Computed values

Formula	Method	Remark	E$_{th}$ (thermochemical, 0 K) [eV]
gas-phase dissociative ionization e⁻ + ZrCpBr2 → ZrBr2 + Cp⁺ + 2 e⁻	r2SCAN-D4//ωB97X-D3(BJ)	not checked against measurements	12.78
the gas-phase dissociative ionization e⁻ + Si(O)Me2 → Si(O)Me⁺ + CH3 + 2 e⁻	CCSD(T)//ωB97X-D3(BJ)	not checked against measurements	11.74